DFT results

Within LDA, ScGaO3 (R32, no. 155) (on the lattice of ScAlO3) is found to have an average electron effective mass of 0.49 mₑ.
Within rSCAN, LaAlH6 (R-3m) (-0.5% biaxial strain in the (0001) plane) is found to have a theoretical band-gap energy of 2.94 eV.